Computed values

Q: What does HSE06 give for a nearest-neighbor C(N)–Mg(B) pair in cubic BN (space group F-43m) (charge +1, spin 1/2, about C1 symmetry, nucleus: B with 4 N at 1.53 to 1.56 Å, 1.53 Å from the atom with the most spin, mean of 2 alike) (remark: probably depends on the cell's size; in a test radical the isotropic part was over 25% off the all-electron value)?
A: The principal ¹¹B hyperfine value (smallest in size) is -12.3 MHz, the principal ¹¹B hyperfine value (middle in size) is -16.6 MHz, the principal ¹¹B hyperfine value (largest in size) is -18.5 MHz and the core-polarization part of the isotropic ¹¹B hyperfine coupling is 0.65 MHz.